triclinic HgCs [P-1, #2] (structure optimized with r2SCAN, axes chosen so that c > b > a) was studied in LAK, where its ρλ (constant λ, from direction-averaged σ) equals 44.8 ×10⁻¹⁶ Ω m².

Within rev-vdW-DF2 on r2SCAN+rVV10 geometries, one Fe atom on free-standing single-layer h-BN with a one-ring hole of six atoms, mono-H-terminated at its 6 rim atoms (remark: the same calculation in r2SCAN+rVV10 missed its lab check; a lower path may be missing) is found to have a saddle-point energy for permeation relative to the free atom of -0.14 eV and an energy at the through-sheet saddle point with respect to an adatom on the defect-free sheet of 0.15 eV.

a free-standing (011) film of 7 cation layers cut from monoclinic (P21/c) HfO2 (bare) was studied in r2SCAN+rVV10 (remark: not checked against measurements), where its layer-averaged bond length for cation layer 1 (layer 1 at the face with the higher vacuum level) equals 2.049 angstrom, its layer-averaged bond length for cation layer 2 (layer 1 at the face with the higher vacuum level) equals 2.106 angstrom, its layer-averaged bond length for cation layer 3 (layer 1 at the face with the higher vacuum level) equals 2.126 angstrom, its layer-averaged bond length for cation layer 4 (layer 1 at the face with the higher vacuum level) equals 2.128 angstrom, its layer-averaged bond length for cation layer 5 (layer 1 at the face with the higher vacuum level) equals 2.123 angstrom and its layer-averaged bond length for cation layer 6 (layer 1 at the face with the higher vacuum level) equals 2.119 angstrom.

Within ωB97M(2)//PBE0-D3(BJ), the gas-phase reaction CH3C(CH2)NC(CH3)NCCH2 → CH3C(CH2)NCCH2 + CH2CNH (remark: the same calculation in ωB97M-V missed its lab check on main-group barriers) is found to have an activation enthalpy ΔH‡ at 298 K, one step of 232.3 kJ mol⁻¹.

Within ωB97M-V//ωB97X-D3(BJ), the gas-phase silylation Mo((CH3)3CN)2(N(CH3)2)2 + Si2H6 → Mo((CH3)3CN)2(N(CH3)2)(SiH3) + SiH3N(CH3)2 (remark: not checked against measurements) is found to have a molar reaction enthalpy Δ_rH at T = 298 K of -30.3 kJ mol⁻¹, a ΔG_r at 1 bar and 100 °C of -36.8 kJ mol⁻¹, a ΔG_r at 1 bar and 200 °C of -38.9 kJ mol⁻¹, a ΔG_r at 1 bar and 300 °C of -41.0 kJ mol⁻¹ and a ΔG_r at 1 bar and 400 °C of -43.1 kJ mol⁻¹.

Within RPBE on rescaled PBEsol geometries, an isolated [2-1-10] nanowire with a diameter of 0.46 nm, made of hexagonal Co [P63/mmc, #194] (4 atoms per unit cell) (remark: not checked against measurements) is found to have a formation energy per atom relative to the parent bulk crystal at 0 K of 1.308 eV/atom and an effective surface energy γ_eff at 0 K (excess energy per nominal area) of 2.24 J m⁻².

Within LAK + Boltzmann transport with a constant mean free path, triclinic Ga5Rh3 [P-1, #2] (structure optimized with r2SCAN, axes chosen so that c > b > a) (remark: not checked against measurements) is found to have an orbital magnetoresistance with the field perpendicular to the current (three-axis average, field × mean free path = 100 T nm) of 2.4 %, an orbital magnetoresistance with the field perpendicular to the current (three-axis average, field × mean free path = 1000 T nm) of 75 %, a three-axis-averaged longitudinal orbital magnetoresistance at Bλ = 100 T·nm of 0.88 % and a three-axis-averaged longitudinal orbital magnetoresistance at Bλ = 1000 T·nm of 17 %.

An O atom (bonded to 5 Zn; 2.91 Å from the defect) at an O vacancy (charge +2; the missing O was bonded to 4 Zn; nearest metals Zn at 2.1 Å, Zn at 2.3 Å, Zn at 2.3 Å, Zn at 2.4 Å and Zn at 2.9 Å) in amorphous gallium zinc oxide with an atomic Ga:Zn ratio of 1:5 was studied in LAK on r2SCAN geometries (remark: such values missed their lab check; a learned potential made the glass), where its ¹⁷O C_Q equals 2.32 MHz.

Within ωB97X-D3(BJ), gaseous GaMe2(NC4H8)⁻ (doublet, anion of: dimethyl(pyrrolidino)gallium) (remark: the ion is at best metastable) is found to have a Ga–C distance (center to ligand) of 2.026 angstrom, a R_Ga–N of 1.932 angstrom, a carbon–gallium–carbon angle of 114 ° and a bond angle ∠(C–Ga–N) of 107 °.

An O atom (bonded to 2 In and 1 Zn; 3.57 Å from the defect) at interstitial H (charge +1; as a hydroxyl; nearest metals In at 2.5 Å, In at 2.6 Å, Zn at 2.7 Å, In at 2.8 Å and Zn at 2.8 Å) in a-In–Ga–Zn–O with cation ratio In:Ga:Zn = 1:1:2 was studied in HSE06 on r2SCAN geometries (remark: such values missed their lab check; a learned potential made the glass), where its ¹⁷O C_Q equals 6.40 MHz.

The etch step (*O)3Si(CF3) + HCl(g) → (*O)2SiCl(CF3) + *OH (HCl breaking the Si-O back bond) on single-silanol-terminated (101) surface of α-cristobalite SiO2 with a hydroxyl density of 4.9 nm⁻² (supercell cross-section 1.63 nm²) was studied in r2SCAN+rVV10, where its Δμ_z per cell (surface with adsorbed products − initial surface, z pointing out of the surface) equals 0.05 e Å.

Within HSE06 on r2SCAN+rVV10 geometries, a two-dimensional GeSe monolayer with the SnS-type lattice (with +1% biaxial strain applied, after relaxing an initially polar structure) (remark: not checked against measurements) is found to have a 2D electric polarization in the plane of the sheet of 483 pC/m and a mean effective charge of a metal cation over its polar off-centre shift of 4.4 e.